Within derived from HSE06, and from the study of self-trapping (r²SCAN, with the carrier's self-interaction removed), with any spin-orbit correction, chalcopyrite MgSiN2 (I-42d) is found to have a calculated Eg (incl. any SOC shift) − STH level depth of 3.77 eV.
the CaAl2O4(11-20) surface (P6322) was studied in band alignment in G0W0 (on r²SCAN's bands) (remark: about 1.7 eV less on a face of like energy; a learned potential puts a cut that couldn't be used 0.34 J/m² lower; the crystal distorts in a learned potential), where its E_vac − E_VBM (G0W0, lowest-energy surface) equals 9.12 eV and its electron affinity χ at the G_0W_0 level equals 3.05 eV.
A neutral O vacancy in Ti2Sn3O10 (Cmm2) was studied in r2SCAN, where its vacancy-induced Δμ_tot equals 0.00 μ_B.
NaNbS6 (Cc) was studied in r2SCAN, where its formation enthalpy equals -0.78 eV per atom.